When CaWO4 (space group P2/c) (-0.8% biaxial strain in the (100) plane) is calculated with HSE06+BSE, the Eb (lowest direct exciton) is 1.391 eV, the photon energy of the first optically allowed exciton resonance is 4.304 eV and the RI at 589 nm (incl. excitons) is 2.125. Experiment gives unstrained CaWO4 (tetragonal, I41/a) a refractive index of 1.92 (anisotropic).
When GaNbO4 (space group F-43m, cubic) (+0.75% strain applied along the [110] axis) is calculated with HSE06+BSE, the Eb (lowest direct exciton) is 2.563 eV, the photon energy of the first optically allowed exciton resonance is 4.254 eV and the RI at 589 nm (incl. excitons) is 1.678.
When yellow HgI2 (space group Cmc21, orthorhombic) (at 1 gigapascals) is calculated with HSE06+BSE, the Eb (lowest direct exciton) is 0.440 eV. In experiments on HgI2 (phase not stated) at ambient pressure, the exciton binding energy is 0.029 eV (single crystal, 4.2 K, E perpendicular to c, exciton absorption series).
When NaC2O2 (space group C2/m, monoclinic) is calculated with HSE06+BSE, the Eb (lowest direct exciton) is 2.868 eV.
We ran HSE06+BSE on Li2O (space group Fm-3m, cubic) (remark: doubtful: a label or description may not fit the structure that was computed) and found that its Eb (lowest direct exciton) is 0.846 eV.
We ran HSE06+BSE on Li6PO5Cl (space group F-43m) and found that its Eb (lowest direct exciton) is 1.002 eV, its photon energy of the first optically allowed exciton resonance is 6.319 eV and its RI at 589 nm (incl. excitons) is 1.720.
We ran HSE06+BSE on monoclinic AlNbO4 (space group C2/m) (-2% biaxial strain in the (001) plane) and found that its Eb (lowest direct exciton) is 0.930 eV, its photon energy of the first optically allowed exciton resonance is 4.499 eV and its RI at 589 nm (incl. excitons) is 2.074.
We ran HSE06+BSE on zircon-type HfSiO4 ((001) in-plane biaxial strain of +3%, no out-of-plane cell relaxation) and found that its Eb (lowest direct exciton) is 1.064 eV, its photon energy of the first optically allowed exciton resonance is 6.080 eV and its RI at 589 nm (incl. excitons) is 1.988.
We ran HSE06+BSE on KRb2VO4 (space group I-42m) (at 2.5 GPa) and found that its Eb (lowest direct exciton) is 3.015 eV and its photon energy of the first optically allowed exciton resonance is 3.021 eV.
When Cs2AgI (space group P4/mmm, tetragonal) is calculated with G0W0+BSE, the Eb (lowest direct exciton) is 0.468 eV and the photon energy of the first optically allowed exciton resonance is 2.464 eV.
We ran HSE06+BSE on CsBeBrCl2 (space group Cc) (+1.2% uniaxial strain along [100]) and found that its Eb (lowest direct exciton) is 0.885 eV, its photon energy of the first optically allowed exciton resonance is 5.563 eV and its RI at 589 nm (incl. excitons) is 1.768.
When RbNa2CuO2 (space group I4/mmm, tetragonal) is calculated with HSE06+BSE, the Eb (lowest direct exciton) is 1.664 eV and the photon energy of the first optically allowed exciton resonance is 2.974 eV.